DFT results

- 5L MoS2 (AbA BaB AcA CbC BcB), sites labeled bottom to top, uppercase for anions and lowercase for cations: rev-vdW-DF2 (remark: not checked against measurements) VBM relative to the vacuum level above -5.578 eV, CB edge position vs. top vacuum level -4.672 eV
- bilayer 3R-WSe2 with stacking sequence AbA-BcB from bottom to top, under +2% biaxial strain, stacking listed bottom to top, anions in uppercase: rev-vdW-DF2 (remark: not checked against measurements) VBM relative to the vacuum level above -5.146 eV, CB edge position vs. top vacuum level -4.083 eV
- 3-layer stack of BN in Ab Ca Ac stacking, sites labeled bottom to top, uppercase for anions and lowercase for cations: rev-vdW-DF2 (remark: not checked against measurements) VBM relative to the vacuum level above -6.038 eV, CB edge position vs. top vacuum level -1.701 eV
- a parallel bilayer of WS2 in AbA BcB stacking, under a vertical pressure of 8 GPa, sites lettered from the bottom, anions in capitals: LDA (remark: not checked against measurements) VBM relative to the vacuum level above -5.086 eV, CB edge position vs. top vacuum level -4.233 eV
- a 3-layer stack of H-MoTe2 in AbA CaC AbA stacking, sites lettered from the bottom, anions in capitals: rev-vdW-DF2 (remark: not checked against measurements) VBM relative to the vacuum level above -5.049 eV, CB edge position vs. top vacuum level -4.146 eV